Calculated properties

- tetragonal FeCo₄ (110) (space group I4/m), 4.4 Å film: DFT-HSE06 (remark: doubtful: the run may have ended in a false, metastable or unconverged electronic or spin state) work function 3.93 eV
- AuSn5P4 (space group I4/mmm), (001) surface, 13.8 Å film: r2SCAN+SOC work function 4.10 eV
- La2Pt3NiIn2 (space group P3m1), (11-20) surface, 4.6 Å film: HISS work function 3.29 eV
- Ti2NbPd8 (space group C2/m), (001) surface, 12.0 Å film: DFT-HSE06 work function 4.05 eV
- tetragonal Sc₅Co₄Sn (110) (space group P4/mmm), 8.7 Å film: DFT-PBEsol work function 3.86 eV
- tetragonal Ru₂NiCu (110) (space group P4/mmm), 5.4 Å film: vdW-DF3-opt2 work function 5.13 eV
- trigonal Co₃PtNi₂ (11-20) (space group P3m1), 3.8 Å film: HSEsol (remark: doubtful: the run may have ended in a false, metastable or unconverged electronic or spin state) work function 4.55 eV
- tetragonal Fe₂Co₂Ni (100) (space group I4mm), 3.7 Å film: DFT-r2SCAN work function 4.05 eV
- tetragonal Ti₂CO (110) (space group I4₁/amd), 9.0 Å film: vdW-DF2 work function 3.14 eV
- tetragonal V₅Mo₄Rh (101) (space group P4/mmm), 5.9 Å film: r2SCAN+SOC work function 3.70 eV
- tetragonal AuCu₂ (110) (space group I4/mmm), 4.3 Å film: HISS+SOC work function 4.98 eV
- tetragonal Nb₅AlSn₂ (101) (space group I4/mcm), 11.6 Å film: r2SCAN+SOC work function 4.09 eV